According to MACE-MPA-0 (machine-learned potential), MnPdLaGe2 in I-4m2 (at 20 GPa) has a lowest optical phonon frequency at Γ (imaginary shown as negative) of 111.7 cm^-1.